DFT results

NaTlCuCl$_6$ [C2] by r²SCAN+U+rVV10 → magnetic moment 0.00 Bohr magnetons per atom
CsK$_2$Au$_3$Bi$_2$ [R$\bar{3}$m] by HSE06 → calculated electronic band gap 1.20 eV
Sr4BiSbO [Cmcm] by r²SCAN+rVV10 → modulus of rigidity 30.1 GPa, Young's modulus (Y) 73.5 GPa, lateral contraction ratio ν 0.22, calculated density 5.39 g/cm^3, bulk modulus of elasticity 43.9 GPa, elastic anisotropy index Aᵁ 0.14
Tl$_2$VSe$_2$F [P2$_1$/m] by r2SCAN → magnetic moment 0.33 Bohr magnetons per atom